* L10 MnGa [P4/mmm]: DFT-r2SCAN S11 + S12 at 0 K 6.04 1/TPa, elastic compliance S13 at 0 K -2.80 1/TPa, elastic compliance S33 at 0 K 9.60 1/TPa
* V2Mg3O8 [R-3m, #166]: DFT-r2SCAN S11 + S12 at 0 K 4.64 1/TPa, elastic compliance S13 at 0 K -1.58 1/TPa, elastic compliance S33 at 0 K 5.32 1/TPa
* hexagonal diamond Si: DFT-r2SCAN S11 + S12 at 0 K 4.22 1/TPa, elastic compliance S13 at 0 K -0.66 1/TPa, elastic compliance S33 at 0 K 4.69 1/TPa
* HfAl4C4 [P-3m1]: DFT-r2SCAN S11 + S12 at 0 K 2.12 1/TPa, elastic compliance S13 at 0 K -0.37 1/TPa, elastic compliance S33 at 0 K 2.71 1/TPa
* HfMn6Ge6 [P6/mmm]: DFT-r2SCAN S11 + S12 at 0 K 3.11 1/TPa, elastic compliance S13 at 0 K -0.57 1/TPa, elastic compliance S33 at 0 K 3.33 1/TPa
* BaTe2O6 [Cmcm, #63]: DFT-r2SCAN elastic compliance S11 at 0 K 6.01 1/TPa, elastic compliance S22 at 0 K 10.9 1/TPa, elastic compliance S33 at 0 K 4.98 1/TPa, elastic compliance S12 at 0 K -1.24 1/TPa, elastic compliance S13 at 0 K -1.85 1/TPa, elastic compliance S23 at 0 K -1.21 1/TPa
* Ti4O5 [I4/m, #87]: r²SCAN+U S11 + S12 at 0 K 2.54 1/TPa, elastic compliance S13 at 0 K -0.48 1/TPa, elastic compliance S33 at 0 K 2.59 1/TPa
* MgGeO3 ilmenite: DFT-r2SCAN S11 + S12 at 0 K 2.13 1/TPa, elastic compliance S13 at 0 K -0.57 1/TPa, elastic compliance S33 at 0 K 3.58 1/TPa